Calculations on an isolated pair of neutral Tc and Sb atoms (lowest electronic state found, relative to the separate atoms) with scalar-relativistic LDA (remark: not checked against measurements) yield a pair potential V(r) at r = 1.4 Å of 43.87 eV, a pair potential V(r) at r = 1.5 Å of 27.85 eV, a pair potential V(r) at r = 1.6 Å of 16.61 eV, a pair potential V(r) at r = 1.8 Å of 3.823 eV, a pair potential V(r) at r = 2 Å of -1.596 eV and a pair potential V(r) at r = 2.2 Å of -3.433 eV. Calculations on the monoclinic polymorph of HfO$_{2}$ (space group P21/c) (ε$_{xx}$ = ε$_{yy}$ = +3% referred to the polar phase's (001) plane, this phase's own lowest-energy orientation) with r²SCAN+rVV10 (remark: not checked against measurements) yield a theoretical bandgap energy of 4.6 eV. With rev-vdW-DF2, we obtain for the sublimation Al2(C2H7N2)2(Me)4(s) → Al2(C2H7N2)2(Me)4(g) (C2H7N2 has SMILES CN(C)[NH-]) (molecular solid, space group P$\bar{1}$, 1 formula unit in the primitive cell, assumed isostructural with the gallium analog) (remark: this method missed its lab check on differences between like compounds; this functional's sublimation energies depend on the pseudopotentials) an energy of sublimation in the static-lattice approximation of 105.3 kJ mol⁻¹, a subl. enthalpy (298 K) of 99.6 kJ mol⁻¹, a ΔE (crystal → unrelaxed gas-phase molecules) of 109.4 kJ mol⁻¹ and a ΔE$_{intra}$ (crystal conformation → relaxed gas-phase conformation) of -4.1 kJ mol⁻¹. Calculations on the surface reaction CHNH$_{2}$_ads → CHNH_ads + H_ads on single-crystal Ir(111) with RPBE//rev-vdW-DF2 (remark: not checked against measurements) yield a ΔE of reaction with adsorbates at infinite separation of 0.09 eV.